Simulation summary

Compound; Symmetry; System; Theory; Defect formation enthalpy ΔHf [eV]
Mo3Se4; R-3; neutral Se vacancy, Se-rich; r2SCAN; 2.61
orthorhombic TlPbRu2O7 (thallium lead ruthenium oxide); Imma; V(O)⁰, O-rich; r2SCAN; -0.10
BiScS3; Pnma; neutral S vacancy, S-rich; HSE06+D3; 2.52
triclinic Lu14Si14O47; P1; V(Si)⁰, Si-rich; r2SCAN; 2.61
rhombohedral NiMnO2 (nickel manganese oxide); R-3m; V(Ni)⁰, Ni-rich; r2SCAN+U; 1.68
CuAu-ordered In0.5Ga0.5Sb; P-4m2; V(In)⁰, In-rich; r2SCAN+rVV10; 2.04
Pd4S; P-421c; neutral S vacancy, S-rich; r2SCAN; 2.61
trigonal LiCr2N3 (lithium chromium nitride); P-3m1; V(N)⁰, N-rich; r2SCAN; -0.44
K2ZnH4; Pnma; neutral Zn vacancy, Zn-rich; r2SCAN; 1.90
trigonal SrHfTeO6; P312; V(O)⁰, O-rich; r2SCAN; 3.45
monoclinic Ba2AgBr3 (barium silver bromide); P21/m; V(Br)⁰, Br-rich; r2SCAN+rVV10; 3.59
orthorhombic intermetallic NiGa2; Immm; V(Ni)⁰, Ni-rich; r2SCAN; 1.08
BaIrGe3; I4mm; neutral Ba vacancy, Ba-rich; r2SCAN; 4.03
triclinic Ca2Cd15Al2Si6O32; P-1; V(Cd)⁰, Cd-rich; r2SCAN; 4.52
tetragonal Pd8Zn2Se (palladium zinc selenide); P4/mmm; V(Se)⁰, Se-rich; r2SCAN; 2.60
2H-tungsten(IV) sulfide; P63/mmc; V(S)⁰, S-rich; r2SCAN+D4; 3.23
monoclinic Cs2BeAlTiO4(AsO4); Pc; V(O)⁰, O-rich; HSE06; 2.53
tetragonal Ra9Hg2Se9 (radium mercury selenide); I4/mmm; V(Se)⁰, Se-rich; r2SCAN+rVV10; 3.52
tetragonal SrPdS2 (strontium palladium sulfide); I41/amd; V(S)⁰, S-rich; r2SCAN+rVV10; 3.04
tetragonal intermetallic LiFePt2; P4/mmm; V(Fe)⁰, Fe-rich; r2SCAN; 1.42
tetragonal ScZr4N4 (scandium zirconium nitride); I4/m; V(N)⁰, N-rich; r2SCAN; 3.93
Ba6La3Cu6Ta3O25; Cmmm; neutral O vacancy, O-rich; r2SCAN; 0.29
tetragonal MgCoHfO4 (magnesium cobalt hafnium oxide); P4122; V(O)⁰, O-rich; r2SCAN+U; 6.67
rhombohedral SrLaAlTiO6; R3; V(O)⁰, O-rich; r2SCAN+U; 6.65
tetragonal Sr6MgFe2WO14; P4/n; V(O)⁰, O-rich; r2SCAN+U; 0.47
orthorhombic Y3MoO7 (yttrium molybdenum oxide); C2221; V(Mo)⁰, Mo-rich; r2SCAN+U; 6.56
orthorhombic Pd3S (palladium sulfide); Cmcm; V(S)⁰, S-rich; r2SCAN; 3.12
orthorhombic Ti33Ge2Si13; F222; V(Ti)⁰, Ti-rich; r2SCAN; 0.13
tetragonal intermetallic LiCoPt2; P4/mmm; V(Co)⁰, Co-rich; r2SCAN; 0.74
orthorhombic intermetallic LiMn2Pt5; Cmmm; V(Mn)⁰, Mn-rich; r2SCAN; 2.76
MgMo3S4; P1; neutral S vacancy, S-rich; r2SCAN+rVV10; 3.63
Li3VO4; I-42m; neutral O vacancy, O-rich; r2SCAN+U; 5.72